First-principles data

Within r2SCAN+SOC, Ag2HgGaF6 (C2/m) is found to have a density of states within about 0.2 eV of the Fermi energy of 0.236 states/eV per atom.

Mg3Zn4O7 (R3m) (+2% biaxial strain in the (0001) plane) was studied in DFT-PBEsol (remark: doubtful), where its static dielectric constant ε_0 equals 8.6.

SnHfS3Se (Pm) (constrained to the TiSnS3Se lattice) was studied in r2SCAN+D3(BJ), where its ⟨d_NN⟩ equals 2.542 Å and its ⟨d⟩ from the Hf site to its 6 NNs equals 2.555 Å.

Sn2Hf2Se5S3 (Cm) was studied in DFT (LDA) (remark: doubtful: it includes the strain energy of another functional's geometry), where its mixing energy relative to HfSnS4 and HfSnSe4 in the P3m1 structure equals -4.137 meV/atom.

IrCdAgH6 (F-43m) (constrained to the NaCdIrH6 lattice) was studied in BLYP+D3(BJ)+SOC (remark: without LO-TO splitting), where its ω_max(Γ) equals 2078 1/cm.

Within PBEsol+DMFT, VSi (P213) is found to have a long-time d-shell moment in the paramagnet (maximum over sites) of 0.178 Bohr magnetons, a largest instantaneous d-shell magnetic moment of 1.867 Bohr magnetons and a quasi-particle mass in units of the bare band mass of 1.242.

AuPtCa2 (Fm-3m) was studied in PET-OMAD-S (machine-learned potential), where its Voigt–Reuss–Hill shear modulus equals 26.33 GPa, its isotropic Young's modulus in the Voigt–Reuss–Hill (VRH) scheme equals 69.54 GPa, its C11 equals 89.58 GPa, its C12 equals 52.13 GPa, its C44 equals 33.08 GPa and its Poisson's ratio (Voigt–Reuss–Hill average) equals 0.321.

Within DFT-r2SCAN, HfZr2Co3Zn3In3 (Imm2) is found to have an average volume per atom of 16.0 Å3/atom.

Ru2NbGe (Fm-3m) was studied in optB88-vdW, where its density of states within about 0.2 eV of the Fermi energy equals 1.535 states/eV per atom and its ⟨v_F⟩ equals 1.776 10⁵ m/s.

Pt3TeS2Se3 (Cm) (-3% uniaxial strain along [010], other dimensions held) was studied in r2SCAN+rVV10, where its density of states within about 0.2 eV of the Fermi energy equals 0.082 states/eV per atom, its energy relative to the unstrained structure equals 11.08 meV/atom and its uniaxial normal stress (compression negative) equals -5.639 GPa.

Zr3TeSe5 (P31m) (constrained to the Ti3TeSe5 lattice) was studied in r2SCAN+D3(BJ), where its frequency of the lowest Γ-point optical mode (negative values denote imaginary frequencies) equals 85.00 1/cm.

Within DFT-PBEsol, dinickel phosphide (Ni2P) (Fm-3m) (remark: without LO-TO splitting) is found to have an ω_max(Γ) of 373 1/cm.

ScK3Br6 (C2/m) was studied in rev-vdW-DF2 (remark: doubtful), where its harmonic average of the effective mass of holes over crystal directions equals 4.693 m₀.

Within r2SCAN-L, AlHf2N MAX phase is found to have a density of states within about 0.2 eV of the Fermi energy of 0.346 states/eV per atom.

Within MACE-MPA-0+D3(BJ) (machine-learned potential), HfZn2O4 (C2/m) ((010) biaxial strain, ε = +1%) is found to have an average volume per atom of 12.9 Å3/atom.

Within DFT-HSE06, Ni2AgTa (I4/mmm) (remark: without LO-TO splitting) is found to have an ω_max(Γ) of 229 1/cm.